Simulation summary

| crystal | system | method | shorter active Mo-F distance in the transition state [Å] | TS Mo···F distance, longer reacting contact [Å] |
|---|---|---|---|---|
| clean (110) facet of Mo | reaction MoF6 → MoF5* + F* at a full inhibitor layer of acetylacetone (enol) (bound by Hacac → C5H7O2* + ½ H2; 3.3 per nm²), slab cell with a surface area of 1.54 nm² | r2SCAN+rVV10 | 2.39 | 2.47 |